Simulation summary

Ce2(CN2)N2 (P-3m1) by r2SCAN meta-GGA -> Ce phonon band center 156 cm-1, C phonon band center 828 cm-1, N phonon band center 475 cm-1
BaPt3Cu2 (P6/mmm) by r2SCAN meta-GGA -> phonon energy at which the cumulative resistivity at 77 K reaches 50% of its total 10 meV
CsC2N5 (C2/c), CB electrons by r²SCAN + SOC (remark: The electrons are so heavy that they may hop rather than move in bands, which the calculation assumes) -> thermopower S with 1e+18 carriers/cm³ at 600 K -760 μV K⁻¹, thermopower S with 1e+19 carriers/cm³ at 600 K -562 μV K⁻¹, thermopower S with 1e+20 carriers/cm³ at 600 K -364 μV K⁻¹, thermopower S with 1e+21 carriers/cm³ at 600 K -165 μV K⁻¹
Na2GeTeO6 (P-31c) by r2SCAN meta-GGA -> 298 K rms displacement ⟨u_c²⟩^(1/2) of oxygen atoms 0.085 Å, square root of the mean-square displacement (MSD) of O along an axis normal to c at 298 K 0.079 Å